DFT results

hexagonal Hf2ZrVN4 (P-6m2, no. 187), using the Hf2ZrTiN4 cell parameters by r²SCAN+D3(BJ)-ATM+SOC -> N(E) within ~0.2 eV of E_F 0.562 states/eV per atom
orthorhombic CaVNiSb2 (F222, no. 22) by mBEEF -> N(E) within ~0.4 eV of E_F 0.479 states/eV per atom, spin polarization near E_F 3.65 %, largest atomic spin magnetic moment 2.220 μ_B
monoclinic Rh3AgGa2 (P2/m, no. 10) by DFT (LDA) (remark: doubtful: it includes the strain energy of another functional's geometry) -> heat of formation -0.39 eV/atom
monoclinic PtZr2S3Te3 (Cm, no. 8) by HSE06+D3(BJ) -> calculated band gap E_g 0.40 eV
tetragonal AuRhCu2 (P4/mmm, no. 123) by hybrid DFT (HSE06) (remark: doubtful: it relaxed to a cell whose proportions differ from the given one's by over 8%) -> elastic modulus C13 160.5 GPa, elastic modulus C33 185.1 GPa, elastic modulus C44 101.6 GPa, Voigt-Reuss-Hill Poisson ratio ν_VRH 0.372, longitudinal acoustic velocity (polycrystalline average) 4.224 km/s, speed of sound (shear waves, polycrystal) 1.906 km/s
rhombohedral ordered Hg0.75Zn0.25Se0.5Te0.5 (R3m, no. 160) by DFT-PBEsol -> minimum optical phonon frequency ω_min at the Γ point (imaginary modes negative) 17.14 cm⁻¹
monoclinic Mg2Bi2O7 (C2/m, no. 12) by HSEsol (remark: doubtful) -> hole effective mass m_h* harmonically averaged over directions 1.331 mₑ
orthorhombic Ga3BP3Sb (Amm2, no. 38) by DFT-PBEsol -> hole effective mass m_h* harmonically averaged over directions 0.206 mₑ, G_VRH 56.55 GPa, Young's modulus (Voigt–Reuss–Hill average) 139.3 GPa, Voigt-Reuss-Hill Poisson ratio ν_VRH 0.231, hardness (Vickers, empirical estimate) 8.539 GPa
CaTiAu2Ge (I-4m2) by HISS -> V/N 20.1 Å³ per atom
WC-type NbN, -1% uniaxial strain parallel to [11-20] by hybrid DFT (HSE06) -> minimum optical phonon frequency ω_min at the Γ point (imaginary modes negative) 547.8 cm⁻¹
Ca2PbSb2 (Immm) by DFT (r2SCAN) -> calculated band gap E_g 0.00 eV
hexagonal Sc3GaO (P6_3/mmc, no. 194) by DFT (r2SCAN) -> N(E) within ~0.2 eV of E_F 1.003 states/eV per atom, energy relative to the Pm-3m phase 49.30 meV/atom
monoclinic Cs3Rb3Cl2Br4 (C2, no. 5) by DFT (r2SCAN) -> heat of formation -2.14 eV/atom
tetragonal Sc3Ir2In (P4/mmm, no. 123) by HISS -> N(E) within ~0.2 eV of E_F 0.177 states/eV per atom
M'-YTaO4 (P2/c), -1.5% biaxial strain in the (010) plane by DFT (r2SCAN) -> minimum optical phonon frequency ω_min at the Γ point (imaginary modes negative) 121.9 cm⁻¹, mean electronic dielectric constant ε_∞ 4.303, n_∞ (orientational average) 2.074
orthorhombic La2Y2O4TeSe (Amm2, no. 38), +2% (001) biaxial strain, out-of-plane dimension fixed by GAM -> mean electronic dielectric constant ε_∞ 7.028, n_∞ (orientational average) 2.651